Computed values

HSE06-D3(BJ)//r²SCAN+rVV10 gives the reaction O-H* + [Cu(iPr-amd)]2 → O-Cu2(iPr-amd)* + HiPr-amd (first ligand exchange; iPr-amd = N,N'-diisopropylacetamidinato) on α-cristobalite SiO2(101) with 4.9 single silanols per nm² (1.63 nm² cell) (remark: r2SCAN+rVV10 missed its lab check on barriers) a transition-state energy above the adsorbed reactants of 0.55 eV, a TS energy relative to isolated reactants of -1.24 eV, an E(TS) − E(adsorbed products) of 0.05 eV and an effective activation barrier E_eff (maximum height of any state above any preceding state, desorption included) of 1.70 eV.